Computed values

rhombohedral Hg2Cd3SeTe4 (space group R3m), -1.6% (10-10) biaxial strain by GGA-PBEsol -> ΔE vs. the undeformed cell 3.272 meV atom⁻¹, mean in-plane stress σ_∥ (positive = tensile) -1.004 GPa
monoclinic Pt2TiS3Se3 (space group Cm), -2.25% (001) biaxial strain by r2SCAN+D3(BJ)-ATM -> ΔE vs. the undeformed cell 11.46 meV atom⁻¹, mean in-plane stress σ_∥ (positive = tensile) -3.999 GPa
tetragonal Be2SSe (space group P-4m2), uniaxial strain ∥ [110]: +1.6%, transverse dimensions constant by GGA-PBEsol -> ΔE vs. the undeformed cell 1.509 meV atom⁻¹, uniaxial stress (tension positive) 2.287 GPa
tetragonal Mg4GeSe5 (space group I4/m), +1.5% (001) biaxial strain by GGA-PBEsol -> ΔE vs. the undeformed cell 4.153 meV atom⁻¹, mean in-plane stress σ_∥ (positive = tensile) 2.075 GPa
tetragonal CoZr5 (space group P4/mmm), +3% [100]/[001] shear strain by PET-OMat-S (machine-learned potential) -> ΔE vs. the undeformed cell 1.815 meV atom⁻¹, stress in shear 0.932 GPa
brookite (TiO2), +6.75% [100]/[001] shear strain by r2SCAN+D3(BJ)-ATM -> ΔE vs. the undeformed cell 16.79 meV atom⁻¹, stress in shear 7.426 GPa
rhombohedral Al2GaInN4 (space group R3m), -1.2% (0001) biaxial strain by r²SCAN -> ΔE vs. the undeformed cell 4.690 meV atom⁻¹, mean in-plane stress σ_∥ (positive = tensile) -5.132 GPa
tetragonal B5N2P2As (space group I-4m2), ε_[001] = -2%, uniaxial by MACE-MPA-0 (machine-learned potential) -> ΔE vs. the undeformed cell 2.120 meV atom⁻¹, uniaxial stress (tension positive) -3.548 GPa
triclinic Hg5CdS2Se4 (space group P1), -1% (001) biaxial strain by Stillinger-Weber (force field) -> ΔE vs. the undeformed cell 1.569 meV atom⁻¹, mean in-plane stress σ_∥ (positive = tensile) -0.936 GPa
rhombohedral Zn2Hg2CdSe5 (space group R3m), +1.2% (0001) biaxial strain by MS-PBEl -> ΔE vs. the undeformed cell 2.072 meV atom⁻¹, mean in-plane stress σ_∥ (positive = tensile) 1.007 GPa
tetragonal Ga2Se2Te (space group I4_1md), ε_[001] = +0.5%, uniaxial by GGA-PBEsol -> ΔE vs. the undeformed cell 0.081 meV atom⁻¹, uniaxial stress (tension positive) 0.182 GPa
tetragonal TaP (space group I4_1md), -0.8% (001) biaxial strain by HSE06 -> ΔE vs. the undeformed cell 2.953 meV atom⁻¹, mean in-plane stress σ_∥ (positive = tensile) -3.798 GPa
2H-SiC (space group P63mc), +2.4% uniaxial strain along [1-100] by LDA -> ΔE vs. the undeformed cell 8.698 meV atom⁻¹, uniaxial stress (tension positive) 11.43 GPa
orthorhombic AgNCO (space group Cmcm), +2% (100) biaxial strain by MACE-MPA-0+D3(BJ) (machine-learned potential) (remark: doubtful: it relaxed to a cell whose proportions differ from the given one's by over 8%) -> ΔE vs. the undeformed cell 2.723 meV atom⁻¹, mean in-plane stress σ_∥ (positive = tensile) 1.419 GPa
TeS2 (space group R-3m), -3% biaxial strain in the (0001) plane by r2SCAN+D3(BJ) -> ΔE vs. the undeformed cell 17.43 meV atom⁻¹, mean in-plane stress σ_∥ (positive = tensile) -3.941 GPa
orthorhombic ZnCd3Te4 (space group Amm2), ε_[100] = +1.5%, uniaxial by GGA-PBEsol -> ΔE vs. the undeformed cell 0.976 meV atom⁻¹, uniaxial stress (tension positive) 0.639 GPa